{"compound": "the reaction Cu(cyclo[CH2CH2CHCHCH2CHCHCH])* → Cu* + cyclo[CH2CH2CHCHCH2CHCHCH]* on Al/Cu-terminated θ-CuAl2(101)", "method": "RPBE//rev-vdW-DF2", "remark": "this method puts whole depositions too far uphill", "reaction energy at infinite separation of the adsorbed species [eV]": -0.10}
{"compound": "adsorbed HF + adsorbed O → adsorbed OH + adsorbed F over Ir(100)", "method": "harmonic transition-state theory on optB88-vdW//rev-vdW-DF2", "remark": "the same calculation in rev-vdW-DF2 missed its lab check on barriers; no saddle was found on the path", "lg(kf/s⁻¹) at 200 °C, site-normalised, unit coverages": 12.1, "lg(kf/s⁻¹) at 300 °C, site-normalised, unit coverages": 12.0, "lg(kf/s⁻¹) at 400 °C, site-normalised, unit coverages": 12.0}
{"compound": "cubic BN", "system": "S–S complex (S_N–S_N), in its lowest form at each charge", "method": "HSE06", "remark": "the pair may not be bound; not checked against measurements", "relaxation volume ΔV_rel of the +2 charge state, Fermi energy at the valence band edge [Å³]": 18.7, "V_rel (q = +2, EF = CBM) [Å³]": 19.7, "minimum dE_f/dε over defect orientations for biaxial tensile strain in the (001) plane, q = +2, EF at the VBM [meV/%]": -737, "biaxial strain coefficient of the defect formation energy ((001) plane, tensile positive), highest value over all orientations, charge state +2, Fermi energy at the valence-band edge [meV/%]": -728, "strain derivative of the defect formation energy for uniaxial stress along [110] (tensile strain positive), charge state +2, EF at the VBM, minimum over defect orientations [meV/%]": -382, "strain coefficient of the formation energy (tension positive) for uniaxial loading along [110] with free lateral relaxation, most positive over orientations, charge +2, Fermi level at EV [meV/%]": -353}
{"compound": "hydroxylated (-111)-oriented monoclinic HfO2 surface with 2.3 × 10¹⁴ terminal and 2.3 × 10¹⁴ bridging OH per cm²", "system": "band of the Hf-O stretch of O bonded to three Hf and Si (one mode per cell) at the reacting site after the step O-H* + Si(nPr)Cl3 → O-Si(nPr)Cl2* + HCl, 1.3 nm² cell", "method": "r2SCAN+rVV10", "remark": "the product may have lower forms; less sure, as it couples to atoms that were held", "proportion of the band due to the named motion [%]": 51}
{"compound": "Co_Si substitutional defect at the (101) twin boundary of MnP-type NiSi", "system": "1.98 solute atoms per nm²", "method": "r2SCAN + Landauer transport", "remark": "this method missed its lab check on pure metals' clean boundaries; a lower structure may exist; what a magnetic solute adds depends strongly on the functional; may not be converged", "segregation-induced change in GB specific resistance [fΩ m²]": 1.19, "specific resistance [fΩ m²]": 2.86, "average probability of electron reflection [%]": 64.2, "Landauer conductance per unit area [×10¹⁵ S/m²]": 0.2240}
{"compound": "Ga on Ta's site in amorphous Ta50Si20N30", "system": "mean over sites", "method": "PBEsol on r2SCAN geometries", "remark": "not checked against measurements; a learned potential made the glass", "energy of substitution with Ga and Ta chemical potentials taken from the bulk elements [eV]": 1.61}
{"compound": "bare Al(111)", "system": "C atom (in C2H6N; bonded to 3 H and N; one of 2 alike) of reacted Sn(NMe2)4 (split into C6H18N3Sn (on Al) and C2H6N (on Al)), coverage 0.91 per nm²", "method": "RPBE ΔSCF on r2SCAN+rVV10 geometries", "remark": "not checked against measurements; other products may be lower", "vacuum-referenced C 1s binding-energy shift (using the adsorbate-free surface work function) relative to C bonded to 3 H and N in gaseous Sn(NMe2)4 [eV]": -1.49}
{"compound": "rutile TiO2", "space_group": "P42/mnm", "system": "Mg on Ti's site next to Mg on Ti's site, charge -1, spin 1/2, about C1 symmetry, nucleus: O with 1 O at 1.32 Å, 1 Mg at 2.07 Å and 1 Ti at 2.16 Å, with the most spin", "method": "r2SCAN on HSE06 geometries", "remark": "this charge is never the stable one; the sign means little, as η is near 1", "CQ(¹⁷O) [MHz]": -14.3}
{"compound": "bulk Ga2O3", "space_group": "C2/m", "system": "etch reaction 1/2 Ga2O3(s) + 3 iPrOH(g) → Ga(OiPr)3(g) + 1.5 H2O(g)", "method": "r2SCAN+rVV10", "energy change of the overall reaction per etched atom [eV]": 1.88}
{"compound": "Ru", "space_group": "P63/mmc, hexagonal", "system": "free-standing (10-10) slab, 1.17 nm thick,, 10 atomic layers, both faces Ru-terminated and cut 0.78 Å above the next layer, with 8.7 H atoms/nm² adsorbed in an ordered layer on the top face, 300 K, current along [1-210]", "method": "RPBE on rescaled r2SCAN geometries", "remark": "not checked against measurements; functionals differ widely on its moments", "ballistic Landauer conductance per unit width at μ − EF = -0.2 eV [G₀/nm]": 19.3, "ballistic Landauer conductance per unit width at μ − EF = -0.1 eV [G₀/nm]": 19.5, "ballistic Landauer conductance per unit width at μ − EF = +0.1 eV [G₀/nm]": 19.0, "ballistic Landauer conductance per unit width at μ − EF = +0.2 eV [G₀/nm]": 19.0}
{"compound": "an extra Sb atom in amorphous Ru50Ta50", "system": "relaxed from the largest voids, mean over sites", "method": "RPBE on r2SCAN geometries", "remark": "the same calculation in r2SCAN missed its lab check; a learned potential made the glass; single hops understate the barrier to diffusion", "min Em (single hop) [eV]": 1.50}
{"compound": "amorphous SiC:H with a hydrogen content of 42 at.% (simulation cell Si40C44H60)", "system": "reaction Si-H + HBr → Si-Br + H2 of one molecule with one Si-H bond, at one 1.48 Å bond picked as typical, with the attacked Si bonded to 1 H and 3 C, and the leaving H to 1 Si", "method": "PBE0-D3(BJ) on r2SCAN+rVV10 geometries", "remark": "the glass is a bond-switching model", "calculated E_LUMO − E_HOMO at Γ for the starting cell without the molecule [eV]": 4.57, "calculated band gap Eg of the simulation cell (Γ point, pre-reactive complex) [eV]": 4.48, "calculated gamma-point energy gap of the simulation cell at the TS geometry [eV]": 3.70, "calculated zone-centre energy gap of the cell at the product geometry [eV]": 4.54}
{"compound": "HfO2:Lu (6.25 cat%) in the monoclinic P21/c phase with compensating V_O on 1.56% of sites", "system": "clamped to the polar phase's (111) plane at +2% biaxial strain, in its own lowest orientation, one quasi-random Hf30Lu2O63 cell", "method": "PBEsol", "remark": "not checked against measurements", "shortest lattice parameter of the pseudocubic cell [Å]": 4.944, "intermediate edge length of the pseudocubic cell [Å]": 5.110, "longest pseudocubic lattice parameter [Å]": 5.308}
{"compound": "ZrSSe (Se-Zr-S from the bottom) on ZrS2 bilayer sliding from AbC AcB to AbC BaC stacking", "system": "sites lettered from the bottom, anions in capitals, strained to a common lattice", "method": "optB86b-vdW", "remark": "not checked against measurements", "lattice parameter [Å]": 3.680, "change in the electrostatic potential step (top vacuum minus bottom vacuum) [mV]": -133.0, "2D ferroelectric polarization (half the magnitude of the out-of-plane dipole change per area on switching) [pC/m]": 0.589}
{"compound": "antiparallel bilayer of GaSe-type AlSe on GaSe in AbbA CbbC stacking", "system": "sites lettered from the bottom, anions in capitals, strained to a common lattice", "method": "optB86b-vdW", "remark": "not checked against measurements", "electrostatic potential difference (vacuum above minus vacuum below) [mV]": 51.8, "in-plane rigid-layer mode frequency [cm-1]": 14.5, "rigid-layer LBM frequency [cm-1]": 26.6}
{"compound": "the gas-phase protolysis Ru(acac)2(CO)2 + HCl → Ru(acac)Cl(CO)2 + Hacac", "system": "Hacac: acetylacetone (enol), acac: acetylacetonate", "method": "ωB97X-D3(BJ)", "ΔS_rxn at 298 K and 1 bar [J/(mol K)]": 64.0, "ΣZPE(products) − ΣZPE(reactants) [kJ mol⁻¹]": 9.1}
{"compound": "non-crystalline InGaZnO4", "system": "Ga atom (neighbours O at 1.81, 1.81, 1.84 and 1.87 Å; nearest metal Zn at 2.98 Å; 5.05 Å from the defect) at an O vacancy holding one H (charge 0; as H on metal; the missing O was bonded to 1 In, 1 Ga and 2 Zn; nearest metals Ga at 2.0 Å, Zn at 2.2 Å, In at 2.3 Å, Zn at 2.4 Å and In at 3.5 Å)", "method": "r²SCAN", "remark": "not checked against measurements; a learned potential made the glass; it may ionize in a larger cell; this method's Ga and In couplings were 30 to 70% too small in two measured radicals; the isotropic part lacks core polarization; this form is never the stable one in HSE06", "A_iso(⁶⁹Ga) [MHz]": 108, "⁶⁹Ga hyperfine tensor eigenvalue closest to zero [MHz]": 106, "intermediate-magnitude ⁶⁹Ga A-tensor principal component [MHz]": 106, "principal ⁶⁹Ga HFCC (largest in magnitude) [MHz]": 113}
{"compound": "a-InGaZnO (In:Ga:Zn = 10:1:1)", "system": "In atom (bonded to 5 O; to 6 O without the defect; 2.86 Å from the defect) at an O vacancy (charge 0; the missing O was bonded to 3 In and 1 Ga; nearest metals Ga at 1.7 Å, In at 1.9 Å, In at 2.4 Å, In at 2.9 Å and In at 3.5 Å)", "method": "HSE06 on r2SCAN geometries", "remark": "such values missed their lab check, which had only other elements; a learned potential made the glass", "¹¹⁵In quadrupolar coupling constant C_Q [MHz]": 292}
{"compound": "amorphous InZnO_x (In/Zn = 2/1)", "system": "O atom (of those within 4 Å) whose 1s level changes most at an O vacancy (charge 0)", "method": "r2SCAN ΔSCF", "remark": "not checked against measurements; a learned potential made the glass; some sites may ionize in a larger cell; some sites aren't minima in HSE06; some sites include a lasting rearrangement of the glass", "O 1s ⟨ΔEb⟩ over 23 sites (zero at the mean O binding energy of the film without defects) [eV]": -0.10, "lowest O 1s core-level shift among 23 sites, relative to the mean O 1s binding energy of the defect-free film [eV]": -0.92, "XPS binding-energy shift of O 1s from the oxygen average in the defect-free film (highest value among 23 sites) [eV]": 0.40, "1σ of the O 1s CLS (N = 23 sites) [eV]": 0.29, "average O 1s chemical shift for oxygen bonded to 3 In (7 sites, relative to the mean oxygen binding energy in the defect-free film) [eV]": -0.25, "average O 1s binding energy of the 6 sites bonded to 3 In and 1 Zn minus the average for O in the defect-free film [eV]": 0.14}
{"compound": "a-InGaZnO (In:Ga:Zn = 1:3:6)", "system": "O atom (bonded to 4 Zn at 1.93 to 2.04 Å) (the higher in coupling of 2 such), defect-free, quenched sample 6", "method": "HSE06 on r2SCAN geometries", "remark": "such values missed their lab check; a learned potential made the glass", "¹⁷O C_Q [MHz]": 2.08}
{"compound": "α-cristobalite SiO2(101) with a surface NH2 density of 4.9 nm⁻²", "system": "etch step (*O)2SiF2 + H2O(g) → (*O)SiF2(OH) + *OH (H2O breaking the Si-O back bond; once the site has reacted with 1 HF), 1.63 nm² cell", "method": "HSE06-D3(BJ)//r2SCAN+rVV10 with a CCSD(T) cluster correction", "remark": "not checked against measurements; the surface is metastable, as it has a lower form", "E_ads = E(surface + reactant) − E(surface) − E(reactant) [eV]": -0.43, "E_rxn (product minus isolated reactants) [eV]": 0.16}
{"compound": "β-Si3N4(0001) covered with NH2 (6.0 nm⁻²) and NH (6.0 nm⁻²)", "system": "band of the bend of NH bonded to two Si (one mode per cell) at the reacting site after the step N-HfCl3* + N2H4 → N-HfCl2(NHNH2)* + HCl (earlier: HfCl4 binds at N-H and loses Cl as HCl), 1.5 nm² cell", "method": "rev-vdW-DF2", "remark": "such values missed their lab check in r2SCAN+rVV10; the product may have lower forms", "harmonic wavenumber [cm-1]": 1143}
{"compound": "amorphous In-Ga-Zn oxide (In:Ga:Zn = 1:2:1)", "system": "Zn atom (bonded to 4 O at 1.92 to 2.09 Å), defect-free, quenched sample 7", "method": "r²SCAN", "remark": "such values missed their lab check; a learned potential made the glass", "C_Q(⁶⁷Zn) [MHz]": -22.5, "EFG asymmetry parameter η": 0.69}
{"compound": "Si(100)-(2×1), with one NH2 and one H on each dimer, and every NH2 on the same side of the row", "system": "band of the scissor of NH2 bonded to Si (4 modes per cell), 1.2 nm² cell", "method": "rev-vdW-DF2", "remark": "not checked against measurements", "IR intensity per cell from the dynamic dipole normal to the surface [km/mol]": 33}